Computed values

Task: estimate the r2SCAN+rVV10 result for polar orthorhombic (Pca21) HfO2 with Er on 6.25% of the cation sites and compensating vacancies on 1.56% of the O sites ((111) film at -2% biaxial strain, one quasi-random Hf30Er2O63 cell).
Answer: effective coordination number of erbium 6.4, mean bond distance of Er to its bonded neighbours 2.229 Å, effective coordination number of hafnium 6.7, mean bond distance of Hf to its bonded neighbours 2.115 Å, effective coordination number of oxygen 3.4 and mean bond distance of O to its bonded neighbours 2.119 Å

Q: What does r2SCAN+rVV10 give for tetragonal (P42/nmc) ZrO2:Er with Er at a cation-site fraction of 18.8% and compensating V_O at an O-site fraction of 4.69% (zero stress, one Zr26Er6O61 special quasirandom structure (SQS)) (remark: nearer to cubic than to tetragonal)?
A: The effective coordination number of erbium is 7.8, the mean bond distance of Er to its bonded neighbours is 2.314 Å, the effective coordination number of zirconium is 6.8, the mean bond distance of Zr to its bonded neighbours is 2.156 Å, the effective coordination number of oxygen is 3.6 and the mean bond distance of O to its bonded neighbours is 2.180 Å.

Task: estimate the r2SCAN+rVV10 result for an anatase TiO2 supercell of 8 formula units with 1 Er and 1 Ta substituting for Ti (stress-free P1 structure, lowest-energy arrangement identified) (remark: not checked against measurements).
Answer: Er effective coordination number 5.8, largest erbium shift from the ideal position 0.06 Å, average Ta–ligand bond length 1.972 Å, minimum Ta bond distance d_min 1.921 Å, Ta effective coordination number 5.9 and largest tantalum shift from the ideal position 0.13 Å